Calculated properties

Within r2SCAN with HSE06 band edges, Li on the Mg site (Li_Mg) in Mg2GeO4 (Fd-3m, no. 227) (remark: further charges may be stable) is found to have an acceptor ionization energy (0/−1) of 1.64 eV and an acceptor level (0/−1) below E_c of 3.58 eV.

Interstitial Ru in monoclinic As2Se3 (P21/c) was studied in DD-RSH-CAM, where its double donor level (+2/+1) above E_v equals 1.03 eV, its double donor level (+2/+1) below E_c equals 1.21 eV, its double acceptor level (−1/−2) above E_v equals 1.54 eV and its double acceptor level (−1/−2) below E_c equals 0.70 eV.

H on the S site (H_S) in 2H-WS2 was studied in HSE06 hybrid DFT, where its donor level (+1/0) above E_v equals 0.28 eV, its donor ionization energy (+1/0) equals 1.30 eV, its acceptor ionization energy (0/−1) equals 1.07 eV and its acceptor level (0/−1) below E_c equals 0.52 eV.

Interstitial S in Hg3ZnS4 (P-43m) was studied in HSE06 hybrid DFT (remark: further charges may be stable), where its transition level (+4/+2) above E_v equals 0.18 eV, its transition level (+4/+2) below E_c equals 0.86 eV, its transition level (+2/0) above E_v equals 0.66 eV and its transition level (+2/0) below E_c equals 0.39 eV.